## Nb diffusion along the coincidence interface of Cu(111) with β-Si3N4(0001), matched at 9:1 surface cells, rotated by 0°, Si3N4 strained by -0.3% and -0.3%
r2SCAN results
remark: this method missed its lab check; an idealized interface; may depend on the cell's width
Nb interstitial(cy) migration barrier along [-101]: 1.26 eV
Nb interstitial(cy) migration barrier along [1-21]: 1.26 eV

## bare (110) surface of GaAs, etch step CHF3(g) → CHF2 (on 1 As) + F (on 1 Ga) (CHF3 breaking its C-F bond), 1.35 nm² supercell
transition-state theory on rev-vdW-DF2//r2SCAN+rVV10 results
remark: not checked against measurements
log10 of the rate of passage through the TS in s⁻¹ per free site from the gas-phase reactant at 1 Torr and 25 °C: -15.7
log10 of the rate of passage through the TS in s⁻¹ per free site from the gas-phase reactant at 1 Torr and 250 °C: -8.2
log10 of the rate of passage through the TS in s⁻¹ per free site from the gas-phase reactant at 1 Torr and 600 °C: -4.0
log10 of the rate constant in s⁻¹ for reaction from the adsorbed state at 25 °C: -8.7
log10 of the rate constant in s⁻¹ for reaction from the adsorbed state at 250 °C: -0.1

## H interstitial near the Al<sub>2</sub>O<sub>3</sub>/Al<sub>0.25</sub>Ga<sub>0.75</sub>N(0001) interface, at 2.1 Å from interface 2 into amorphous Al<sub>2</sub>O<sub>3</sub> (Al<sub>0.25</sub>Ga<sub>0.75</sub>N (000-1), N face, against Al<sub>2</sub>O<sub>3</sub>), q = +1: bonded to 1 O, q = -1: bonded to 2 Al, E<sub>F</sub> at the VBM of Al<sub>0.25</sub>Ga<sub>0.75</sub>N, relative to the isolated H<sub>2</sub> molecule
r2SCAN results
remark: one site in one model; its depth differs with its charge; not checked against measurements
E<sub>f</sub> (q = -1): 3.19 eV

## a-In-Zn-O (cation ratio In:Zn = 2:1), Zn atom (neighbours O at 1.97, 1.99, 2.05, 2.09 and 2.43 Å; nearest metal In at 2.91 Å; 3.1 Å from the defect) at an O vacancy (charge +2; the missing O was bonded to 2 In and 1 Zn; nearest metals Zn at 1.5 Å, In at 2.1 Å, Zn at 2.7 Å, In at 2.9 Å and Zn at 3.1 Å)
HSE06 on r2SCAN geometries results
remark: such values missed their lab check; a learned potential made the glass; the sign means little, as η is near 1
nuclear quadrupole coupling constant C_Q of ⁶⁷Zn: -15.9 MHz
EFG asymmetry parameter η: 0.92

## vitreous Ta<sub>3</sub>N<sub>5</sub>, reaction Ta-N + H2S → Ta-SH + H-N of one molecule with one Ta-N bond, at one 2.01 Å bond picked for a low transition state and as typical, with the attacked Ta bonded to 5 N, and the leaving N to 3 Ta at angles of 101° and 141° to the bond, in the product
r2SCAN+rVV10 results
remark: a learned potential made the glass; other bonds change too; the molecule falls apart with no barrier; the attacked bond doesn't fully break
Ta···N separation of the attacked centre and the leaving atom: 2.17 angstrom
Ta–S distance (attacked atom to the molecule's S): 2.58 angstrom
d(S_molecule–H_transferred): 2.44 angstrom
N···H distance (leaving atom to transferred atom): 1.03 angstrom

## conversion of adsorbed H<sub>2</sub>O to adsorbed OH plus adsorbed hydrogen on Ru(10-15) covered beforehand by 1.2 DMBD per nm², 1.69 nm² cell, dmbd: 2,3-dimethylbutadiene
harmonic transition-state theory on r2SCAN+rVV10//rev-vdW-DF2 results
remark: the same calculation in rev-vdW-DF2 missed its lab check on clean surfaces' barriers; any barrier to entering the layer is left out
log10 of the reactive sticking coefficient at 300 °C, neglecting site blocking by the layer: 0.0

## detachment of a ligand from Ir(acac)3* to form Ir(acac)2* and acac* on the (100) facet of iridium, acac: acetylacetonate
r2SCAN+rVV10//rev-vdW-DF2 results
remark: the same calculation in rev-vdW-DF2 missed its lab check; DFT didn't follow the whole path
activation barrier relative to the adsorbed reactant: 1.71 eV
apparent activation energy relative to the gas-phase reactant: -2.21 eV

## TaB2 (P6/mmm), Cl trapped at a vacancy of Ta, Cl next to 10 B and 2 Ta
r2SCAN+rVV10 on rescaled r2SCAN geometries results
remark: not checked against measurements; the real crystal is probably full of vacancies, unlike this ideal one; the small cell strains the interstitial, raising its energy
interstitial Cl–vacancy binding energy without zero-point correction (positive = attractive): 4.48 eV
zero-point-corrected vacancy binding energy E<sub>bind</sub> of interstitial Cl (ZPE from r2SCAN, positive when binding is favorable): 4.52 eV

## a-In-Zn-O (cation ratio In:Zn = 5:1), In atom (bonded to 5 O at 2.08 to 2.22 Å) (the higher in coupling of 2 such), melt-quench model no. 5, without defects
r2SCAN with semicore states results
remark: such values missed their lab check, which had only other elements; a learned potential made the glass
QCC C_Q for In-115: 312 MHz

## reaction Ti(cyclo[CCHCHCHCHCH])(C6H6)* → Ti(C6H6)* + cyclo[CCHCHCHCHCH]* on Si/Ti-terminated C54-TiSi2(131) (axes a < b < c)
harmonic transition-state theory on optB88-vdW//rev-vdW-DF2 results
remark: the same calculation in rev-vdW-DF2 missed its lab check on barriers
log10 k<sub>f</sub>(200 °C) in s⁻¹: 4.3
log10 k<sub>f</sub>(300 °C) in s⁻¹: 5.8
log10 k<sub>f</sub>(400 °C) in s⁻¹: 6.8
common logarithm of the rate constant of the back reaction in s⁻¹ per site, at 300 °C and unit coverages: 5.0

## 4H-SiC (P63mc), interstitial Fe, 4H polytype, charge +2, atom: Si with 4 C at 1.79 to 1.96 Å and 1 Fe at 2.11 Å, 2.1 Å from the defect
r2SCAN results
ground-state Bader charge of Si: 2.68 e
Bader charge difference Δq of Si (defective minus pristine crystal): -0.05 e

## gas-phase protolysis TiCpCl3 + HBr → TiCpBrCl2 + HCl
CCSD(T)//ωB97X-D3(BJ) results
remark: the same calculation in ωB97M-V missed its lab check on transition metals' reaction enthalpies
enthalpy change of the reaction at 298 K: -6.1 kJ mol⁻¹

## regular Hf-O bond near the HfO<sub>2</sub>(100) (orthorhombic)/SiO<sub>2</sub> (amorphous) interface, 0.6 Å into the orthorhombic HfO2 from interface 1, total charge 0, reaction: Hf-O + H2O → Hf-OH + H-O
r2SCAN+rVV10 results
remark: one path at one site in one model; a route with other bond changes is lower; not checked against measurements
apparent activation energy relative to the separated neutral site and gas-phase H<sub>2</sub>O: 0.01 eV

## tetragonal SrTiO3 (I4/mcm), F on O's site next to a vacancy of Ti, charge -3, on the O site with 2 Ti at 1.96 Å and 4 Sr at 2.67 to 2.85 Å
r2SCAN results
net Bader charge of one oxygen atom located 3.5 Å from the centre of the defect: -1.33 e
net Bader charge of one strontium atom located 3.8 Å from the centre of the defect: 1.62 e
net Bader charge of one titanium atom located 3.9 Å from the centre of the defect: 2.24 e
average partial charge from Bader analysis of 2 titanium atoms 4.0 Å away from the defect center: 2.24 e
net Bader charge of one titanium atom located 4.1 Å from the centre of the defect: 2.24 e
net Bader charge of one titanium atom located 4.9 Å from the centre of the defect: 2.24 e

## amorphous-phase Ga<sub>2</sub>O<sub>3</sub>, Ga atom (neighbours O at 1.85, 1.86 and 1.94 Å; H at 1.49 Å; nearest metal Ga at 2.91 Å; 1.49 Å from the defect) at interstitial H (charge -1; as H on metal; nearest metals Ga at 1.5 Å, Ga at 2.5 Å, Ga at 2.8 Å, Ga at 3.2 Å and Ga at 3.4 Å)
LAK on r2SCAN geometries results
remark: such values missed their lab check; a learned potential made the glass; usually not the lowest form at this charge
C_Q(⁷¹Ga): -46.3 MHz
EFG asymmetry parameter η: 0.09

## surface reaction Al(CH<sub>3</sub>)<sub>2</sub>Cl(ads) → Al(CH<sub>3</sub>)<sub>2</sub>(ads) + Cl(ads) on RhAl(110) (Al/Rh termination, Al precoverage 15.8 nm⁻²), 1.01 nm² surface supercell
optB88-vdW//rev-vdW-DF2 results
remark: the same calculation in rev-vdW-DF2 missed its lab check on clean surfaces' barriers; the surface itself rearranges
activation barrier relative to the adsorbed reactant: 0.27 eV
apparent activation energy relative to the gas-phase reactant: -1.13 eV
transition-state destabilization relative to the clean surface, both energies referenced to the gas (positive = less stable): 0.32 eV